First-principles data

crystal & symmetry & case & method & result \\
\hline
AlMoW2 & P4_2/mmc & substitutional indium impurity at the aluminum site, 1-in-8 replacement & DFT-r2SCAN & lattice constant a 5.004 Å; lattice constant c 4.938 Å; mean distance from the doped site to its 12 nearest neighbours 2.833 Å; change in volume per atom 1.098 % \\
(10-10)-oriented Al6RhGe2 surface & P-62m & 17.5 Å thick layer & DFT-PBEsol & work function 3.97 eV \\
ReCl2Br2 & Immm & neutral chlorine-on-bromine antisite defect (site 1 of 2), calculated in a cell of 30 atoms & rVV10 & net spin moment of the cell 0.000 μB; largest spin moment on one atom 0.858 μB \\
(100)-oriented Nb2HfN surface & P4/nmm & 8.1 Å thick layer & PET-MAD-S 1.6 (machine-learned potential) & surface energy 2.65 J/m² \\